r2SCAN+rVV10 predicts that the band of the rock of SiH2 bonded to I and O (mixed with the twist of SiH2 bonded to I and O; skeletal bend at SiH2 bonded to I and O; one mode per cell) at the reacting site after the step O-H* + SiH2I2 → O-SiH2I* + HI on Q³ α-cristobalite SiO2(101) surface (4.9 SiOH nm⁻²) (cell area 1.6 nm²) (remark: the product may have lower forms) has a share of the named motion in the band of 61 %.
r²SCAN gives an In atom (bonded to 5 O; 3.46 Å from the defect) at an O vacancy holding one H (charge -1; as H on metal; the missing O was bonded to 1 In and 2 Ga; nearest metals Ga at 1.6 Å, In at 2.1 Å, Ga at 2.5 Å, Zn at 3.4 Å and In at 3.5 Å) in low-density a-InGaZnO4 (ρ = 5.53 g/cm³) (remark: not checked against measurements; a learned potential made the glass; metals trap two of the electrons, and in HSE06 such forms are almost never as stable as charge +1; includes a lasting rearrangement of the glass; without the cell's charged background, about 0.2 eV higher per unit of positive charge; with the core hole its sign may differ) an initial-state In 1s binding-energy shift (relative to its element's mean in the defect-free film) of 0.13 eV and an initial-state In 1s binding-energy shift (relative to the same atom without the defect) of -0.27 eV.